Computed values

When C22H34O4 (P-1) is calculated with r²SCAN+rVV10, the density-of-states mass of conduction electrons is 5.9 m0, the effective density of states at the conduction band edge at room temperature is 3.6e+20 cm⁻³, the splitting between the lowest and second-lowest conduction bands is 0.04 eV, the effective mass of a hole (m*h) is 6.5 m0, the mh* (DOS) is 7.4 m0 and the effective density of states for holes at room temperature is 5.1e+20 cm⁻³.
We ran r²SCAN on K3LuSi3O9 (Pmn21) and found that its density-of-states mass of conduction electrons is 0.61 m0, its effective density of states at the conduction band edge at room temperature is 1.2e+19 cm⁻³, its splitting between the lowest and second-lowest conduction bands is 0.44 eV, its effective mass of a hole (m*h) is 13 m0, its mh* (DOS) is 10 m0 and its effective density of states for holes at room temperature is 8.1e+20 cm⁻³.
We ran r²SCAN+U on CaNi2O4 (I4_1/amd, tetragonal) and found that its density-of-states mass of conduction electrons is 1.9 m0, its effective density of states at the conduction band edge at room temperature is 6.7e+19 cm⁻³, its CB1–CB2 separation within the CBM spin channel is 0.00 eV, its separation between the spin-up and spin-down conduction band minima is 1.55 eV, its effective mass of a hole (m*h) is 1.4 m0 and its mh* (DOS) is 0.99 m0.
We ran r²SCAN+U on TlMgUBr6 (P-31c) and found that its density-of-states mass of conduction electrons is 0.83 m0, its effective density of states at the conduction band edge at room temperature is 1.9e+19 cm⁻³, its CB1–CB2 separation within the CBM spin channel is 0.00 eV, its separation between the spin-up and spin-down conduction band minima is 0.31 eV, its mh* (DOS) is 30 m0 and its effective density of states for holes at room temperature is 4.1e+21 cm⁻³.
When Cs3CaPb2Cl9 (P-3m1, trigonal) is calculated with r²SCAN+rVV10, the density-of-states mass of conduction electrons is 0.71 m0, the effective density of states at the conduction band edge at room temperature is 1.5e+19 cm⁻³, the splitting between the lowest and second-lowest conduction bands is 0.08 eV, the effective mass of a hole (m*h) is 0.81 m0, the mh* (DOS) is 0.75 m0 and the effective density of states for holes at room temperature is 1.6e+19 cm⁻³.
We ran r²SCAN on RbSrPO4 (Pnma, orthorhombic) and found that its density-of-states mass of conduction electrons is 0.45 m0, its effective density of states at the conduction band edge at room temperature is 7.6e+18 cm⁻³, its splitting between the lowest and second-lowest conduction bands is 1.06 eV, its effective mass of a hole (m*h) is 4.2 m0, its mh* (DOS) is 3.9 m0 and its effective density of states for holes at room temperature is 2e+20 cm⁻³.
We ran r²SCAN+rVV10 on CsKCaCl4 (I4mm, tetragonal) and found that its density-of-states mass of conduction electrons is 0.46 m0, its effective density of states at the conduction band edge at room temperature is 7.9e+18 cm⁻³, its splitting between the lowest and second-lowest conduction bands is 0.29 eV, its effective mass of a hole (m*h) is 7.0 m0, its mh* (DOS) is 8.2 m0 and its effective density of states for holes at room temperature is 5.9e+20 cm⁻³.
When Fr2RuF6 (P-3m1, trigonal) is calculated with r²SCAN, the density-of-states mass of conduction electrons is 16 m0, the effective density of states at the conduction band edge at room temperature is 1.6e+21 cm⁻³, the CB1–CB2 separation within the CBM spin channel is 0.03 eV, the effective mass of a hole (m*h) is 50 m0, the mh* (DOS) is 18 m0 and the effective density of states for holes at room temperature is 1.8e+21 cm⁻³.
We ran r²SCAN on SrGa2S4 (I422, tetragonal) and found that its density-of-states mass of conduction electrons is 0.45 m0, its effective density of states at the conduction band edge at room temperature is 7.5e+18 cm⁻³, its splitting between the lowest and second-lowest conduction bands is 1.74 eV, its effective mass of a hole (m*h) is 0.97 m0, its mh* (DOS) is 3.4 m0 and its effective density of states for holes at room temperature is 1.6e+20 cm⁻³.
We ran r²SCAN+rVV10 on C12H8O3 (P-1, triclinic) and found that its density-of-states mass of conduction electrons is 3.1 m0, its effective density of states at the conduction band edge at room temperature is 1.4e+20 cm⁻³, its splitting between the lowest and second-lowest conduction bands is 0.19 eV, its effective mass of a hole (m*h) is 4.0 m0, its mh* (DOS) is 7.3 m0 and its effective density of states for holes at room temperature is 4.9e+20 cm⁻³.
We ran r²SCAN+U on YCo4Au3O12 (Im-3, cubic) and found that its density-of-states mass of conduction electrons is 3.6 m0, its effective density of states at the conduction band edge at room temperature is 1.7e+20 cm⁻³, its splitting between the lowest and second-lowest conduction bands is 0.00 eV, its effective mass of a hole (m*h) is 6.6 m0, its mh* (DOS) is 16 m0 and its effective density of states for holes at room temperature is 1.6e+21 cm⁻³.
When LiBaNpTe3 (Cmcm) is calculated with r²SCAN+rVV10, the density-of-states mass of conduction electrons is 0.50 m0, the effective density of states at the conduction band edge at room temperature is 8.8e+18 cm⁻³, the CB1–CB2 separation within the CBM spin channel is 0.32 eV, the effective mass of a hole (m*h) is 1.6 m0, the mh* (DOS) is 1.3 m0 and the effective density of states for holes at room temperature is 3.7e+19 cm⁻³.
We ran r²SCAN on AuIr(SO4)2 (C2/m, monoclinic) and found that its density-of-states mass of conduction electrons is 4.0 m0, its effective density of states at the conduction band edge at room temperature is 2e+20 cm⁻³, its splitting between the lowest and second-lowest conduction bands is 0.65 eV, its effective mass of a hole (m*h) is 2.2 m0, its mh* (DOS) is 4.7 m0 and its effective density of states for holes at room temperature is 2.5e+20 cm⁻³.
When Sr2UO2N2 (I4/mmm, tetragonal) is calculated with r²SCAN, the density-of-states mass of conduction electrons is 29 m0, the effective density of states at the conduction band edge at room temperature is 3.8e+21 cm⁻³, the splitting between the lowest and second-lowest conduction bands is 0.31 eV, the effective mass of a hole (m*h) is 0.49 m0, the mh* (DOS) is 1.6 m0 and the effective density of states for holes at room temperature is 5.3e+19 cm⁻³.
When GeBrF (P21/m) is calculated with r²SCAN+rVV10, the density-of-states mass of conduction electrons is 0.64 m0, the effective density of states at the conduction band edge at room temperature is 1.3e+19 cm⁻³, the splitting between the lowest and second-lowest conduction bands is 0.62 eV, the effective mass of a hole (m*h) is 0.92 m0, the mh* (DOS) is 3.7 m0 and the effective density of states for holes at room temperature is 1.8e+20 cm⁻³.
We ran r²SCAN on K2Pd(SeO4)2 (P-1, triclinic) and found that its density-of-states mass of conduction electrons is 8.8 m0, its effective density of states at the conduction band edge at room temperature is 6.5e+20 cm⁻³, its splitting between the lowest and second-lowest conduction bands is 1.89 eV, its effective mass of a hole (m*h) is 14 m0, its mh* (DOS) is 19 m0 and its effective density of states for holes at room temperature is 2.1e+21 cm⁻³.